{"compound": "a-SiO2 with a surface OH coverage of 4.1 per nm²", "system": "reaction C2H5O* + H* → EtOH at a full inhibitor layer of ethanol (bound by EtOH + OH* → C2H5O* + H2O; 3.4 per nm²), A = 1.45 nm² per cell", "method": "transition-state theory on HSE06-D3(BJ)//r2SCAN+rVV10", "remark": "r2SCAN+rVV10 missed its lab check on layers' densities and losses; a lower path may exist; one patch of a glass that a learned potential made; the adsorbed product is no minimum; the loss may only thin the layer; the products lie above the transition state; the slab has a lower form", "log10 of the net rate per site in s⁻¹ at 150 °C, ignoring competing reactions": -7.1, "log10 of the net rate per site in s⁻¹ at 250 °C, ignoring competing reactions": -2.7, "log10 of the net rate per site in s⁻¹ at 350 °C, ignoring competing reactions": 0.0, "log10 of the net rate per site in s⁻¹ at 450 °C, ignoring competing reactions": 1.8}
{"compound": "amorphous Si3N4 with surface densities of 4.3 NH2 and 4.3 NH per nm²", "system": "reaction N-H* + SiMe2Cl2 → N-SiMe2Cl* + HCl (SiMe2Cl2 = dichlorodimethylsilane), A = 1.16 nm², P = 10 Pa", "method": "transition-state theory on HSE06-D3(BJ)//r2SCAN+rVV10", "remark": "r2SCAN+rVV10 missed its lab check on sticking probabilities; its edge-sharing tetrahedra may be unusually reactive; one patch of a glass that a learned potential made; other bonds change too; the adsorbed by-product has given its proton to another atom; the slab has a lower form", "log10 of the net rate per site in s⁻¹ at 150 °C, ignoring competing reactions": -0.5, "log10 of the net rate per site in s⁻¹ at 250 °C, ignoring competing reactions": -0.6, "log10 of the net rate per site in s⁻¹ at 350 °C, ignoring competing reactions": -0.6, "log10 of the net rate per site in s⁻¹ at 450 °C, ignoring competing reactions": -0.6}